Computed values

According to r2SCAN meta-GGA, CuAu2Zn4 in R-3m, no. 166 has a nearest-neighbour Au–Zn distance of 2.58 Å and a nearest-neighbour Cu–Zn distance of 2.62 Å.